DFT results

Task: estimate the rev-vdW-DF2 result for subsurface interstitial H under the Pd(111) surface (the most weakly bound atom of an adsorbed layer of 15.1 H atoms/nm² (9 per cell), with the others left on the surface, most stable site up to 2.15 Å deep).
Answer: height of H above the clean surface's top atoms -1.22 Å, distance from H to the nearest Pd 1.91 Å, distance from H to the nearest other H of the layer 3.50 Å and Bader charge of H -0.02 e

Q: What does rev-vdW-DF2 give for atomic hydrogen incorporated interstitially just below the (100)-oriented Mo surface (H coverage of 1.3 atoms/nm², most favorable site at most 2.15 Å beneath the surface)?
A: The height of H above the clean surface's top atoms is -1.22 Å, the distance from H to the nearest Mo is 1.78 Å and the Bader charge of H is -0.48 e.

Task: estimate the rev-vdW-DF2 result for the transition state for diffusion of H into the Si/Ti-terminated TiSi(210) surface (axes b < c < a, 1.0 H atoms/nm², between its most stable site on the surface and that up to 2.15 Å deep).
Answer: height of H above the clean surface's top atoms -0.59 Å, distance from H to the nearest Si 1.68 Å, distance from H to the nearest Ti 1.79 Å and Bader charge of H -0.72 e

Task: estimate the rev-vdW-DF2 result for the transition state for diffusion of H into the Al/Ru-terminated RuAl(110) surface (the most weakly bound atom of an adsorbed layer of 10.5 H atoms/nm² (8 per cell), with the others left on the surface, between its most stable site up to 2.15 Å deep and that 2.15 to 4.3 Å deep).
Answer: height of H above the clean surface's top atoms -2.94 Å, distance from H to the nearest Ru 1.70 Å, distance from H to the nearest Al 1.78 Å, distance from H to the nearest other H of the layer 4.41 Å and Bader charge of H -0.54 e

Q: What does rev-vdW-DF2 give for interstitially dissolved H in the subsurface region of NiSi(010) terminated by Ni and Si (b shortest, c longest (b < a < c), H layer of 10.4 nm⁻², 6 per cell, least tightly bound atom in the most stable site between 2.15 and 4.3 Å below the surface, with the others still on the surface)?
A: The height of H above the clean surface's top atoms is -3.27 Å, the distance from H to the nearest Ni is 1.65 Å, the distance from H to the nearest Si is 1.91 Å, the distance from H to the nearest other H of the layer is 4.89 Å and the Bader charge of H is -0.25 e.